Simulation summary

With r2SCAN with HSE06 band edges, we obtain for interstitial H in tetragonal SrTiO3 (space group I4/mcm) (remark: By its imaginary polar vibration the perfect crystal would distort at 0 K, and these numbers are for the undistorted form) a transition level above valence band (+1/0) of 3.38 eV and a transition level below conduction band (+1/0) of 0.00 eV.